Calculated properties

RPBE//r2SCAN+rVV10 predicts that the removal of one surface atom as SiCl(g) on Si(110), H-capped at every top Si atom, with Cl in place of 4.8 H per nm² (periodic surface cell, 1.25 nm² in area) (remark: not checked against measurements; an upper bound) has a minimum removal energy over the sites sampled, any ligands coming from the surface of 4.20 eV.

r2SCAN predicts that a Ga atom (bonded to 4 O; 3.78 Å from the defect) at an O vacancy holding one H (charge +1; as H on metal; the missing O was bonded to 1 Ga and 3 Zn; nearest metals Zn at 1.7 Å, Zn at 1.8 Å, Zn at 2.6 Å, Ga at 3.2 Å and Ga at 3.2 Å) in Ga-Zn-O in the amorphous phase (Ga:Zn at. ratio 1:1) (remark: such values missed their lab check; a learned potential made the glass; includes a lasting rearrangement of the glass; the sign means little, as η is near 1) has a ⁷¹Ga NMR quadrupolar coupling parameter C_Q of -27.4 MHz and an EFG asymmetry parameter η of 0.99.

LAK on r2SCAN geometries predicts that an H atom (of a hydroxyl; nearest O at 0.965 and 2.64 Å; its O has Ga at 1.89 Å (which has 4 O), Zn at 2.06 Å (4 O)) at interstitial H (charge +1; as a hydroxyl; nearest metals Ga at 2.4 Å, Zn at 2.6 Å, Zn at 2.7 Å, Zn at 2.8 Å and Ga at 3.2 Å) in In-Ga-Zn oxide (amorphous, 1:3:6 metal atomic ratio) (remark: such values missed their lab check, which had only other elements; a learned potential made the glass) has a ²H quadrupole coupling C_Q (eQV_zz/h) of 0.306 MHz and an EFG asymmetry parameter η of 0.07.

RPBE gives the C-doped asymmetric (10 -6 -4 1)/(8 -6 -2 -9) grain boundary (70°) in hcp Ru (lowest configuration found in the search, areal density 3.97 solute atoms/nm²) (remark: not checked against measurements; the solute changed the boundary's structure) a mean solute segregation energy relative to the most stable bulk Ru site (negative for binding) of -1.35 eV.

r2SCAN gives an O atom (bonded to 3 Zn at 1.90 to 1.95 Å) in amorphous In-Ga-Zn oxide (In:Ga:Zn = 2:1:2) (defect-free, quenched sample 3) (remark: such values missed their lab check; a learned potential made the glass; the sign means little, as η is near 1) a ¹⁷O quadrupole coupling constant (C_Q) of 3.65 MHz and an EFG asymmetry parameter η of 0.98.

r2SCAN predicts that interstitial H in amorphous In-Ga-Zn oxide (In:Ga:Zn = 2:2:1) (168-atom sample no. 5, Fermi level at the conduction band minimum, against ½H2) (remark: a learned potential made the glass; the activation energy is too high, to judge by measurements) has an E_f + Em (lowest formation energy, long-range migration barrier), q = +1 of -0.04 eV.

transition-state theory on rev-vdW-DF2//r2SCAN+rVV10 gives the reaction Hf(NMe2)4 → C8H23HfN4* + H* (by C-H scission; Hf(NMe2)4 = tetrakis(dimethylamido)hafnium) at a full inhibitor layer of 1,2,4-triazole (bound by triazole → C2H3N3*; 2.7 per nm²) on pristine W(110) (cell footprint 1.48 nm², gas pressure set to 10 Pa) (remark: not checked against measurements; with estimated vibrations) an Arrhenius activation energy of the reaction from the adsorbed state at 250 °C of 0.28 eV, a log10 of the forward rate constant from the adsorbed state (s⁻¹) at 250 °C of 10.4, a lg(k_rev/s⁻¹), T = 250 °C of 7.7 and a log10 of the reaction probability at 250 °C of -1.4.

scalar-relativistic CCSD(T) gives an isolated pair of neutral Cl and Ru atoms (lowest electronic state found, relative to the separate atoms) (remark: not checked against measurements) an interaction energy at a separation of 1.4 Å of 14.88 eV, an interaction energy at a separation of 1.5 Å of 8.175 eV, an interaction energy at a separation of 1.6 Å of 3.584 eV, an interaction energy at a separation of 1.8 Å of -1.278 eV and an interaction energy at a separation of 2 Å of -3.082 eV.